ordered Ge₁.₅Si₁.₅N₄ [#9], at a pressure of 20 GPa
functional: DFT (r2SCAN)
cell length a: 7.772 angstrom
b: 13.42 angstrom
c: 5.619 angstrom
density: 4.694 g/cm^3
mean nearest-neighbour distance: 1.710 angstrom
min. Si–1NN distance: 1.676 angstrom